Computed values

Crystal & Space group & Case & Theory & Remark & Result & experiment \\
\hline
VTa2C3 & P4/nmm, #129 & - & HSE06 & - & elastic constant C33 679.8 GPa; elastic constant C44 189.8 GPa; Poisson's ratio (Hill average) 0.215; longitudinal speed of sound in a polycrystal 7.366 km/s; transverse speed of sound in a polycrystal 4.440 km/s; elastic Debye temperature 670.0 K & - \\
ordered La3N2Se0.5S0.5 & C2/m, #12 & - & MACE-MPA-0 (machine-learned potential) & - & shear modulus (Hill average) 46.01 GPa; Young's modulus (Hill average) 118.7 GPa; highest zone-centre vibration of the computed cell 316.9 cm⁻¹; energy of mixing from La3N2S and La3N2Se in the P-3m1 structure 2.834 meV/atom; Poisson's ratio (Hill average) 0.289; longitudinal speed of sound in a polycrystal 4.876 km/s & - \\
B20 AlPt & - & -1.6% (111) biaxial strain & r²SCAN & - & volume 14.3 Å³/atom & - \\
ordered HgS0.2Se0.2Te0.6 & Cm, #8 & - & TPSS & - & computed band gap 0.00 eV & - \\
PbGe5 & P-4m2, #115 & - & HISS & - & density of states within about 0.4 eV of the Fermi level 0.036 states/eV per atom & - \\
SrPt2Cd3 & P6/mmm & - & SevenNet-l3i5 (machine-learned potential) & - & shear modulus (Hill average) 26.32 GPa; Young's modulus (Hill average) 71.24 GPa; elastic constant C11 97.72 GPa; elastic constant C12 57.92 GPa; elastic constant C13 72.01 GPa; elastic constant C33 162.7 GPa & - \\
ordered Ba0.25Ca0.75Ge2 & R32, #155 & - & PET-MAD-S 1.6 (machine-learned potential) & - & shear modulus (Hill average) 10.50 GPa; Young's modulus (Hill average) 29.50 GPa; elastic constant C11 70.00 GPa; elastic constant C12 51.30 GPa; elastic constant C13 33.46 GPa; elastic constant C33 87.36 GPa & - \\
CdPt & P4/nmm, #129 & - & r2SCAN+SOC & - & volume 17.5 Å³/atom & - \\
InIrTaLi & F-43m, #216 & with the lattice vectors of LiTaIrAl & r2SCAN50 & - & computed smallest direct gap 4.197 eV & - \\
Ag2AcBSe4 & I222, #23 & - & PBEsol & - & volume 22.1 Å³/atom & - \\
ordered In0.75Al0.25P0.75Sb0.25 & Pmm2, #25 & +3% (100) biaxial strain & PBEsol & without LO-TO splitting & highest zone-center phonon 351 cm-1 & - \\
Sr3OS2 & P-3m1 & - & HSE06 & - & lattice constant a 4.049 Å; lattice constant c 10.04 Å; density 3.997 g/cm³; mean distance to the nearest neighbour 2.841 Å & - \\
DyCa2S3 & P-3m1, #164 & - & PBEsol & - & magnetic moment 0.75 μB/atom & - \\
Ag2BaGeSSe3 & P1, #1 & +1% [100] uniaxial strain & r²SCAN & - & energy relative to the unstrained cell 0.324 meV/atom; uniaxial stress, positive in tension 0.399 GPa & - \\
In2Pd & Fm-3m, #225 & - & LDA & without LO-TO splitting & highest zone-center phonon 162 cm-1 & - \\
Nb3TiC2N2 & P4/mmm, #123 & - & r2SCAN-L & - & computed band gap 0.00 eV & - \\
Mg2Os2P & P4/mbm & - & PET-OMat-S (machine-learned potential) & - & lowest optical phonon at the zone centre (negative if imaginary) 38.84 cm⁻¹ & - \\
InPdPtZr & F-43m, #216 & - & HSE03 & - & volume 17.9 Å³/atom & - \\
Ga4Te3Se & P3m1 & +1.5% shear strain between [0001] and [11-20] & r2SCAN+D3(BJ) & - & computed band gap 0.75 eV & - \\
YInO2S & P4mm & - & LMBJ & - & computed smallest direct gap 3.754 eV & - \\
zinc tin phosphide & P-4m2, #115 & +2% (001) biaxial strain & r²SCAN & - & strain normal to the (001) plane -2.015 % & - \\
AlGa2P2As & Cm, #8 & - & optB88-vdW & - & hole mass (harmonic mean over directions) 0.213 m_e & - \\
CsH2N & Cm, #8 & +1% (100) biaxial strain & PET-MAD-S 1.6 (machine-learned potential) & doubtful: it relaxed to a cell whose proportions differ from the given one's by over 8% & volume 18.1 Å³/atom & - \\
1T-tin disulfide & - & - & N12-SX & - & computed smallest direct gap 2.795 eV & smallest direct gap 2.88 eV (CdI2 type (C6), direct transition, optical absorption) \\
GaYH6 & R-3m, #166 & - & PET-OMAD-S (machine-learned potential) & - & lowest optical phonon at the zone centre (negative if imaginary) -91.79 cm⁻¹ & - \\
ordered Cd0.25Zn0.5Hg0.25Se0.25Te0.75 & Cm, #8 & +2% (001) biaxial strain & BEEF-vdW & - & lowest optical phonon at the zone centre (negative if imaginary) 21.87 cm⁻¹ & - \\
PdSc3N & I4/mcm, #140 & with the lattice vectors of Sc3PdO & HISS & - & density of states within about 0.2 eV of the Fermi level 0.640 states/eV per atom & - \\
Ta3Pd & Pm-3n & - & HISS+SOC & - & volume 17.1 Å³/atom & - \\
ordered Mg0.5Zn0.5O & P4/nmm, #129 & -1.5% [100] uniaxial strain & PET-OMAD-S (machine-learned potential) & - & volume 9.5 Å³/atom & - \\
ε-SnAg3 & Pmmn, #59 & -2% (001) biaxial strain & r²SCAN & - & density of states within about 0.2 eV of the Fermi level 0.271 states/eV per atom; energy relative to the unstrained cell 5.372 meV/atom; mean in-plane stress, positive in tension -2.163 GPa & - \\
ordered Li2S0.5Se0.5 & R-3m, #166 & - & PET-OMAD-S+D3(BJ) (machine-learned potential) & - & lowest optical phonon at the zone centre (negative if imaginary) 111.3 cm⁻¹ & - \\
ordered Mg0.5Cd0.5Y & P4mm, #99 & - & PBEsol & - & elastic Debye temperature 254.4 K & - \\